Calculated properties

| Crystal | Space group | Case | Method | Remark | Result |
|---|---|---|---|---|---|
| aqueous reaction of [Cu(H2O)4]⁺ with C10H8N2 to form [Cu(C10H8N2)(H2O)2]⁺ and 2 H2O | - | ligand, in any protonation state: 2,2′-bipyridine | ωB97M-V/SMD//B3LYP-D4 with 12 explicit outer waters | this method missed its lab check; the method's mean absolute error on like measurements is 2.5 log units | log10 of the complex formation constant at 25 °C 7.9; standard Gibbs energy of reaction (ΔrG°) at 25 °C -44.9 kJ/mol |
| diffusion of the substitutional In–Ni-vacancy pair along the Σ3 (111)[1-10] STGB of CsCl-type NiAl | - | - | DFT-r2SCAN | not checked against measurements | defect segregation energy with respect to bulk NiAl (negative = bound) -1.72 eV |
| Zn2SnO4 (P4122) doped to 1.5×10²¹ cm⁻³ with W on the Sn sublattice (12.5% of sites) | - | neutral dopants arranged periodically, fixed undoped r2SCAN cell, without spin-orbit interaction | TASK on r2SCAN geometries | not checked against measurements | computed VBM-referenced mean energy of the in-gap impurity band (IB) for majority spin 2.81 eV; computed bottom of the majority-spin impurity band in the band gap, measured from the valence band maximum 2.68 eV; computed energy from the top of the valence band to the top of the majority-spin impurity band within the bandgap 2.94 eV; degree of filling of the spin-majority impurity band in the forbidden gap 100 %; dopant (W) contribution to the spin-majority defect band in the gap 73 %; in-gap IB weight on the NN atoms of W (majority spin, ↑) 15 % |
| the gas-phase ligand exchange Sc(MeCp)3 + AlCl3 → Sc(MeCp)2Cl + Al(MeCp)Cl2 | - | - | PW6B95-D3(BJ)//ωB97X-D3(BJ) | not checked against measurements | reaction enthalpy ΔHr (298 K) -53.3 kJ/mol |
| bare (110)-oriented tungsten surface | - | C atom (bonded to H, O and C, and to 2 W of the surface) of intact adsorbed butanal, areal coverage of 0.88 per square nanometer | PBEsol ΔSCF on r2SCAN+rVV10 geometries | not checked against measurements | core-level C 1s binding-energy shift (relative to C bonded to H, O and C in gaseous butanal, after adding the adsorbate-free surface's work function) -2.79 eV |
| bare anatase TiO2(001) | - | etch step *TiF2 + HF(g) → *TiF2-F + H (on 1 F) (HF splitting its H-F bond; once the site has reacted with 2 HF), 1.28 nm² cell | rev-vdW-DF2//r2SCAN+rVV10 | not checked against measurements; a barrierless path may exist; a higher saddle may lie on the way; a lower path may exist; other bonds change too; the product isn't quite the equation's; the saddle may be that of another motion; the surface is metastable, as it has a lower form | Ea,rev 1.15 eV |
| 4H-SiC | - | substitutional W on the C site, 4H, W on the C(h) site, off-center (interstitial–vacancy-like), q = +3, 1 unpaired electron, 1×10²⁰ cm⁻³, no free-carrier scattering, direction-averaged | PBEsol (partly with r2SCAN force constants) + T-matrix and Boltzmann transport | the same calculation in r2SCAN missed its lab check on dopants that give free carriers; the defect's scattering is probably a little low; leaves out scattering by the defect's spin or reorientation; from a small supercell, whose images affect the defect strongly | lattice thermal conductivity κL at 300 K for a boundary mean free path of 20 nm 18.9 W m⁻¹ K⁻¹; lattice thermal conductivity κL at 300 K for a boundary mean free path of 100 nm 31.1 W m⁻¹ K⁻¹; lattice thermal conductivity κL at 300 K for a boundary mean free path of 1000 nm 41.2 W m⁻¹ K⁻¹ |
| unsupported (110) nanosheet comprising 6 cationic layers of t-ZrO2 (P42/nmc) | - | Miller indices based on a 3.6 × 3.6 × 5.2 Å unit cell, replacement of 3 O with 2 N, 1 such per 26 Å² cell on each surface | r2SCAN+rVV10 | the same calculation in HSE06 missed its lab check; it may have no barrier to the lower form; only metastable; the k-mesh can miss a band edge | IE from the bulk valence band edge (two-face mean) 8.29 eV |
| clean 2×1-reconstructed Si(001) surface | - | band of the bend of SiH bonded to three Si (the lower in wavenumber of 2 such; one mode per cell) at the reacting site after the step BH3(g) → BH2* + H* (at the two atoms of one dimer (bare Si and bare Si)), in-plane cell area of 2.4 nm² | r2SCAN+rVV10 | not checked against measurements; the product may have lower forms | IR intensity per cell with the field normal to the surface 0.3 km/mol |
| Pca2_1 Hf0.5Zr0.5O2(111) ferroelectric capacitor with Rh(111) electrodes under short-circuit boundary conditions | - | 6 cation planes thick, ordered alloy, fcc Rh strained to fit the film, abrupt single-domain model, polarization counted from cubic fluorite, with 1/2 O removed and 1/2 N added for each outermost cation at its top interface, at the top electrode | TASK on r2SCAN+rVV10 geometries | the same calculation in r2SCAN+rVV10 missed its lab check; includes any change in the interface's bonding | change in electron Schottky barrier height on polarization reversal (P away from minus toward the electrode) 0.16 eV |
| reaction of adsorbed Al(CH3CH(CH2)CH3)3 with adsorbed RuCl4 to give adsorbed Al(CH3CH(CH2)CH3)3Cl and RuCl3 on the Al/Ru-terminated (110) surface of RuAl | - | - | harmonic transition-state theory on rev-vdW-DF2 | this method missed its lab check on barriers; only an estimate, as no saddle converged; further bonds break past the saddle | log10 of the forward rate constant in site⁻¹ s⁻¹ at 200 °C and unit coverages -4.5; log10 of the forward rate constant in site⁻¹ s⁻¹ at 300 °C and unit coverages -1.4; log10 of the forward rate constant in site⁻¹ s⁻¹ at 400 °C and unit coverages 0.8; common logarithm of the rate constant of the back reaction in s⁻¹ per site, at 300 °C and unit coverages 8.4 |
| palladium at the Σ5 (310)[001] symmetric tilt grain boundary in fcc iridium | - | solute concentration at the boundary of 1 atom/0.94 nm² | DFT-PBEsol | the same calculation in r2SCAN missed its lab check | lowest segregation energy, referenced to a substitutional site in bulk Ir (negative values favour segregation) -0.56 eV |
| the reaction Mo(CH2CHCH2)Cp(CO)2* → Mo(CH2CHCH2)(CO)2* + (Cp)* on Mo(321) precovered with 1.8 (Cp) per nm² | - | 1.67 nm² cell | RPBE//rev-vdW-DF2 | an adsorbate's ring lies on the surface, and has nearly left its metal; it may split as it lands; the barrier may be far too high, as the path may not begin at the reactant's lowest pose; a lower path, on which other bonds change too, may exist; only an estimate, as no saddle converged | activation energy from the adsorbed reactant 4.76 eV |
| 2-atom Sb cluster on H-terminated Ru(0001), H in fcc sites at full monolayer coverage | - | lowest-energy structure found, unreacted with the surface | RPBE | the same calculation in r2SCAN+rVV10 missed its lab check | energy released per atom on forming the adsorbed cluster from free gas-phase atoms (positive if exothermic) 2.56 eV |
| aqueous cleavage of the Si-H bond of SiH(NH2)2-H (a cluster model of hydrogen-rich nitride or polysilazane) by HF | - | 3 additional explicit water molecules, 1 M etchant, associative mechanism | r2SCAN-D4/SMD//B3LYP-D4 | this method missed its lab check | product-complex free energy at 25 °C, referenced to the free reactants -163.0 kJ/mol |
| In on S's site in free-standing monolayer 1T-HfS2 | - | - | rev-vdW-DF2 | such values missed their lab check | E(2+/1+) - E_VBM 0.54 eV; E_CBM - E(2+/1+) 0.68 eV; absolute (+2/+1) transition level (vacuum level = 0) -5.98 eV |
| Ta | Im-3m | diffusion of Ta-site Ti via Ta vacancies, path: the lowest for long-range travel | DFT-PBEsol | - | migration barrier 0.74 eV |
| OH-terminated amorphous HfO2 (6.7 OH nm⁻²) | - | surface O atom (bonded to 2 H and Hf; donating 2 H bonds to O; 1.5 Å below the adsorbate-free surface's top heavy atom) beside adsorbed atomic S, areal coverage of 0.84 per square nanometer | PBEsol ΔSCF on r2SCAN+rVV10 geometries | its lab check passed, but had no case like this; one small patch, and a learned potential made the glass; a bond of the surface opens | EB(O 1s) (adsorbate-free surface E_vac = 0, calibrated to one experimental line) 537.93 eV; O 1s CLS relative to the substrate component 3.42 eV |
| bare hexagonal La2O3(0001) | - | ordered monolayer of the thiol C8H18S (R-SH → RS* + H*, R = octyl, H* on a surface anion), 4.99 molecules per nm², 2 per cell | r2SCAN+rVV10 on rev-vdW-DF2 geometries | not checked against measurements; includes a rearrangement of the surface | reaction energy per molecule relative to the uncoated surface and gas-phase molecules (negative = favorable) -1.67 eV |
| interstitial hydrogen near the interface of amorphous SiO2 on (-201) β-Ga2O3 | - | amorphous SiO2 layer, 1.6 Å away from interface 2, bonded to 1 oxygen when the charge is +1 and to 1 gallium when it is -1 | TASK | one site in one model; a metastable level in HSE06; the H stays a proton, with its electrons on the stack's own atoms; the same calculation in HSE06 missed its lab check | Fermi-level position of the 0/-1 charge-state crossover above the β-Ga2O3 VBM 0.80 eV |
| α-Al2O3 | R-3c | Ca on Al's site next to F on O's site, charge +1, spin 1/2, about C1 symmetry, nucleus: Al with 6 O at 1.83 to 1.98 Å, 3.28 Å from the atom with the most spin | PBEsol on HSE06 geometries | the isotropic part lacks core polarization | a_iso(²⁷Al) -9.04 MHz; ²⁷Al dipolar hyperfine coupling b (A∥ = a_iso + 2b) 0.78 MHz |
| pristine β-Si3N4(0001) | - | surface Si atom (bonded to 3 N, and to F of the adsorbate; 0.4 Å below the adsorbate-free surface's top heavy atom) beside intact adsorbed SF6, areal coverage of 0.67 per square nanometer | r2SCAN+rVV10 | the surface is metastable, as it has a lower form; at best metastable, as a reacted form is lower | smallest bond length d(Si–N) 1.60 angstrom; Si-N bond length (max) 1.76 angstrom; distance from surface Si to the bonded F atom of the adsorbate 1.92 angstrom |
| GeSe2 in the amorphous state | - | reaction Ge-Se + HBr → Ge-Br + H-Se of one molecule with one Ge-Se bond, for one representative 2.36 Å Ge–Se bond, attacked Ge coordinated by 4 Se, leaving Se by 2 Ge, Ge–Se–Ge angle 102° | rev-vdW-DF2 on r2SCAN+rVV10 geometries | not checked against measurements; a learned potential made the glass | ΔE(free molecule + empty glass → pre-reaction complex) 0.53 eV |
| cubic Y2O3 | - | substitutional Bi on the Y site, at the Y site with 6 O neighbors (average distance 2.28 Å), spin moment 0 μB in the 0 charge state and 1 μB in the -1 charge state | DFT-HSE06 | one charge is never the lowest (negative U) | E(0/1-) - E_VBM 4.77 eV; E_CBM - E(0/1-) 0.89 eV |
| hydrogen interstitial defect in a-In-Zn-O, In/Zn = 1/5 | - | realization no. 6 of the 150-atom cell, electron chemical potential at the CBM, atomic reference ½H2 | HISS | a learned potential made the glass; the activation energy is too high, to judge by measurements | formation energy of the most stable site plus percolation barrier for migration, charge +1 0.33 eV |
| gaseous MoMeF3 | - | name: trifluoro(methyl)molybdenum | G0W0@ωB97X-D3(BJ)//ωB97X-D3(BJ) | not checked against measurements | binding energy of occupied level 13, counted from the highest, with levels of like energy grouped 36.8 eV |
| In2O3 in the amorphous state | - | O atom (neighbours In at 2.06 Å (which has 5 O), In at 2.12 Å (6 O), In at 2.15 Å (6 O); 3.86 Å from the defect) at an O vacancy (charge +2; the missing O was bonded to 4 In; nearest metals In at 2.1 Å, In at 2.1 Å, In at 2.6 Å, In at 3.0 Å and In at 3.5 Å) | r2SCAN with a full core hole | such values missed their lab check; a learned potential made the glass | O K-edge XAS onset shift vs. the same atom in the defect-free structure -0.21 eV; defect-induced shift of the same atom's O K-edge absorption centroid 0.29 eV |
| SiO2 | P41212 | α-cristobalite structure, tension along [110] under uniaxial stress | DFT-r2SCAN | the structure may change to another form before the highest stress; past the first instability in r2SCAN | lateral strain ε_lat parallel to [001] at 37.5% axial extension -3.5 %; lateral strain ε_lat parallel to [001] at 40% axial extension -4.0 %; lateral strain ε_lat parallel to [001] at 42.5% axial extension -4.5 %; lateral strain ε_lat parallel to [001] at 45% axial extension -4.8 %; lateral strain ε_lat parallel to [001] at 47.5% axial extension -5.1 %; lateral strain ε_lat parallel to [001] at 50% axial extension -5.4 % |
| bare Rh(111) | - | surface Rh atom (bonded to 9 Rh, and to C and Ni of the adsorbate; 0.1 Å above the adsorbate-free surface's top heavy atom) beside the adsorbed product of the step Ni(CO)4 → Ni(CO)3* + CO*, coverage 1.01 per nm² | r2SCAN+rVV10 | the product may have lower forms | shortest Rh-Rh bond distance 2.70 angstrom; largest bonded Rh–Rh distance 2.72 angstrom; distance from surface Rh to the bonded C atom of the adsorbate 2.06 angstrom; distance from surface Rh to the bonded Ni atom of the adsorbate 2.58 angstrom |
| bare Co(0001) facet | - | reaction AlCl3 → AlCl2* + Cl* (dissociative adsorption), A = 0.84 nm² per surface cell | r2SCAN+rVV10 | this method missed its lab check on barriers; a barrierless path may exist; a higher saddle may lie on the way; the saddle covers only a later part of the step; the saddle may be that of another motion | forward barrier from the beginning of the reaction path 0.03 eV; ETS − E(separated reactants) -2.19 eV |
| In-Ga-O in the amorphous phase (In:Ga at. ratio 2:1) | - | O atom (neighbours Ga at 2.00 Å (which has 4 O), Ga at 2.01 Å (6 O), In at 2.18 Å (5 O), In at 2.22 Å (5 O); 2.34 Å from the defect) at interstitial H (charge -1; as H on metal; nearest metals Ga at 1.8 Å, In at 1.9 Å, Ga at 2.5 Å, Ga at 2.9 Å and Ga at 3.1 Å) | DFT-r2SCAN | not checked against measurements; a learned potential made the glass; usually not the lowest form at this charge; without the cell's charged background, about 0.2 eV higher per unit of positive charge; with the core hole its sign may differ | O 1s binding energy shift in the initial-state approximation, relative to the O mean in the pristine film -0.11 eV; ΔEB(O 1s, initial state) with respect to the same site in the defect-free cell -0.89 eV |
| In-Ga-O in the amorphous phase (In:Ga at. ratio 1:2) | - | O atom (bonded to 3 In and 1 Ga; 3.08 Å from the defect) at interstitial H (charge -1; as H on metal; nearest metals In at 1.8 Å, Ga at 2.3 Å, Ga at 2.5 Å, In at 3.0 Å and In at 3.1 Å) | DFT-r2SCAN | such values missed their lab check; a learned potential made the glass; usually not the lowest form at this charge | ¹⁷O quadrupole coupling C_Q (eQV_zz/h) 1.26 MHz; quadrupole asymmetry parameter η 0.57 |